Q: What does HSE06 hybrid DFT give for ordered Cd₀.₅Hg₀.₅Se (I4̄2d, tetragonal)?
A: The calculated largest E_g near the Fermi energy is 0.631 eV and the calculated energy gap between occupied and unoccupied states is 0.631 eV.

Task: estimate the HSE06 hybrid DFT result for a neutral Ir antisite on the Ge site (site 3 of 3) in lanthanum iridium rhodium germanide (La₂Ir₃RhGe₄) (P4̄m2, tetragonal) (30-atom cell).
Answer: electronic density of states near the Fermi level (within about 0.4 eV) 0.384 states/eV per atom